Q: What does r2SCAN give for Li2Al3Si (space group P-4m2)?
A: The density is 1.84 g/cm³, the cohesive energy is 3.18 eV/atom and the states at Fermi level is 0.204 per eV per atom.

Q: What does r2SCAN give for RhTi4N3 (space group R-3m)?
A: The volume is 10.9 Å³ per atom.

Q: What does r2SCAN give for CaMgCu2Ge2 (space group P4/nmm)?
A: The resistivity at 300 K of a square wire 8 nm wide in r2SCAN is 29.7 μΩ cm.

Q: What does r2SCAN give for TiNbMoB2 (space group Pmc2_1)?
A: The resistivity at 300 K of a square wire 8 nm wide in r2SCAN is 20.7 μΩ cm.

Q: What does r2SCAN+D4, averaged at 300 K give for RhTe6Cl3 (space group R-3c)?
A: The mean hole mass is 0.66 mₑ.

Task: estimate the rev-vdW-DF2 result for SnAs4 (space group R-3m).
Answer: formation energy 0.07 eV per atom

Q: What does r2SCAN, of the electrons alone, at long wavelengths give for Cs2TeO3 (space group P321)?
A: The refractive index is 1.670 and the birefringence is 0.036.

Q: What does the Bethe-Salpeter equation (on r2SCAN's bands) give for GeO2 (space group P-31m) (gap: G0W0)?
A: The binding energy of the lowest singlet exciton by the Bethe-Salpeter equation is 1.130 eV, the height of the first bright exciton above the lowest singlet is 0.000 meV, the total oscillator strength of the first bright exciton is 0.29 per nm³, the best-polarised oscillator strength of the first bright exciton is 0.4 per nm³ and the height of the lowest singlet exciton above the lowest triplet is 314.6 meV.

Q: What does HSE06 give for BiAl2S4 (space group P4/nnc)?
A: The calculated least direct gap is 3.50 eV.

Task: estimate the PBEsol result for NaAgPb5 (space group P4/mmm).
Answer: logarithmic mean energy of the phonons that couple 5.4 meV, London penetration depth without defects 49 nm, coherence length without defects 1032 nm and product of λ and the phonons' mean square energy 27 meV²

Q: What does r2SCAN+D4 give for AgBr2 (space group C2/m)?
A: The magnetic moment is 0.00 μB per atom.

Task: estimate the r2SCAN+rVV10 result for Rb2BeTiO4 (space group Cc).
Answer: formation energy -2.72 eV per atom

Q: What does r2SCAN+rVV10 give for NaAg3Sc4S8 (space group P-3m1) (remark: without LO-TO splitting)?
A: The highest zone-center phonon is 340 cm⁻¹.

Q: What does r2SCAN give for Na2Tl (space group I4/mmm)?
A: The formation energy is -0.10 eV per atom.

Q: What does r2SCAN+rVV10 give for CoO(OH) (space group R3m)?
A: The magnetic moment is 0.00 μB per atom.

Q: What does r2SCAN give for Na2WO4 (space group C2/c)?
A: The electronic permittivity is 3.23, the lowest optical vibration at Γ is 65 cm⁻¹ and the highest vibration at Γ, with the longitudinal shift is 920 cm⁻¹.